Simulation summary

Within PBEsol, orthorhombic ordered Hf0.25Zr0.25Ti0.5N [Pmmm, No. 47] (-0.8% (010) biaxial strain) is found to have a lowest optical phonon at the zone centre (negative if imaginary) of 137.0 cm⁻¹. Within PET-MAD-S 1.6 (machine-learned potential), rhombohedral Zr2Nb3N5 [R-3m, No. 166] is found to have a volume of 11 Å³/atom. Within LDA, hexagonal WCrP2Cl2 [P-6m2, No. 187] is found to have a density of states within about 0.2 eV of the Fermi level of 0.821 states/eV per atom. trigonal ordered Ga0.5Al0.5P0.5As0.5 [P3m1, No. 156] (+0.5% (0001) biaxial strain) was studied in HSE06@PBE, where its calculated band gap equals 1.9 eV. Within Stillinger-Weber (force field), tetragonal ordered CdTe0.25Se0.5S0.25 [P-42m, No. 111] is found to have an elastic constant C44 of 33.69 GPa, a Poisson's ratio (Hill average) of 0.263, a longitudinal speed of sound in a polycrystal of 4.039 km/s, a transverse speed of sound in a polycrystal of 2.291 km/s and an elastic Debye temperature of 248.5 K. trigonal Rb4GaTaF12 [P-3m1, No. 164] was studied in PBEsol, where its mean electronic relative permittivity equals 2.131. tetragonal Sr2CaHf2O7 [I4mm, No. 107] was studied in MACE-MPA-0+D3(BJ) (machine-learned potential) (remark: without LO-TO splitting), where its top optical phonon equals 767 cm-1. orthorhombic CoFe2 [Fmmm, No. 69] (-3% (001) biaxial strain) was studied in MEAM (force field), where its energy relative to the unstrained cell equals 25.22 meV/atom and its mean in-plane stress, positive in tension equals -12.43 GPa. Within PBE+D3(BJ), InB7N8 [P-6m2] is found to have a volume of 11 Å³/atom. CdZnO2 [P3m1] was studied in PBE, where its volume equals 15 Å³/atom. Within r2SCAN, orthorhombic CdHgZnSe3 [C2221, No. 20] (remark: doubtful: it includes the strain energy of another functional's geometry) is found to have an energy relative to the Imm2 order of -0.227 meV/atom. Within AM05, Th5Sb3 [P63/mcm] (at 8 GPa) is found to have a density of states within about 0.4 eV of the Fermi level of 1.047 states/eV per atom. Within rigid-ion Morse (force field), TiSi2O6 [C222] (+1% biaxial strain in the (001) plane) is found to have an energy relative to the unstrained cell of 1.130 meV/atom and a mean in-plane stress, positive in tension of 1.164 GPa. Within PBEsol, BaSnTi2O6 [Pmm2] (remark: doubtful) is found to have a mean electron mass of 0.82 m_e. Cd4S3Se [Pmm2] was studied in PBEsol0, where its calculated band gap equals 2.2 eV. Within PBEsol, tetragonal SrPd2As2 [P4/nmm, No. 129] is found to have a density of 7.688 g/cm³, a mean distance to the nearest neighbour of 2.674 Å, a lattice constant a of 4.389 Å, a lattice constant c of 10.10 Å and a mean distance from the Pd site to its first shell of neighbours of 2.536 Å. diamond cubic Si [Fd-3m, No. 227] (at p = 1.5 GPa) was studied in LDA, where its bulk modulus equals 103 GPa. Experiment gives Si (diamond, Fd-3m) at ambient pressure a bulk modulus of 98 GPa. Within PBEsol, orthorhombic YSc4InN6 [Amm2, No. 38] (-2.4% (001) biaxial strain) is found to have a volume of 14 Å³/atom. Within PBE, ScSn2BiO6 [Imm2] (-1.5% biaxial strain in the (001) plane) is found to have a mean electron mass of 0.64 m_e. zinc-blende ZnSe [F-43m] was studied in B3LYP, where its calculated band gap equals 2.5 eV. Experimentally, ZnSe (F-43m) has a band gap of 2.82 eV (zincblende, 0 K). A free-standing 2D crystal of ordered Sn0.25Ge0.75Se (biaxial in-plane strain ε = +1.6%) was studied in PBE, where its mean electron mass equals 0.22 m_e. gamma-TiCu [P4/nmm, No. 129] was studied in SevenNet-l3i5 (machine-learned potential) (remark: without LO-TO splitting), where its top optical phonon equals 288 cm-1. Within PET-OMAD-S (machine-learned potential), tetragonal ZrNbCN [P4/mmm, No. 123] (P4/mmm ordered phase, 67% dissimilar pairs) is found to have a volume of 11 Å³/atom. A free-standing 2D crystal of TaMo3S8 (in the unit cell of TaMo3Se8) was studied in PBEsol+SOC, where its work function equals 5.9 eV.